With HSE06, we obtain for substitutional Fe on an Ga site near the amorphous Al2O3/amorphous InGaZnO4 interface (2.3 Å into the amorphous InGaZnO4 from interface 1) (remark: one site in one model; the glass itself may hold the carrier; this method missed its lab check) a +2/+1 trap level above the valence band edge of amorphous InGaZnO4 of 0.30 eV.
Calculations on the oxygen vacancy with adjacent nitrogen substitution (2 N for 2 O) close to the interface of amorphous SiO2 on amorphous InGaZnO4 (model 2) (6.6 Å into the amorphous InGaZnO4 from interface 1) with r2SCAN (remark: one site in one model; one charge is only metastable; the glass itself may hold the carrier; the defect moves or rebonds away from this site; an unsure charge correction; the same calculation in HSE06 missed its lab check) yield a +2/0 trap level above the valence band edge of amorphous InGaZnO4 of 1.83 eV.
With HSE06, we obtain for interstitial H atom in the vicinity of the a-HfO2/a-InGaZnO4 interface (5.2 Å into the amorphous HfO2 from interface 1, bonded to 1 O at charge +1, bonded to 2 Hf at charge -1) (remark: one site in one model; one charge is only metastable; not converged with the cell's size; this method missed its lab check) a +1/-1 trap level above the valence band edge of amorphous InGaZnO4 of 4.19 eV, a CTL (+1/-1) depth below the a-InGaZnO4 CBM of -1.57 eV, a +1/-1 trap level above the valence band edge of amorphous HfO2 of 3.79 eV and a CTL (+1/-1) depth below the a-HfO2 CBM of 1.76 eV.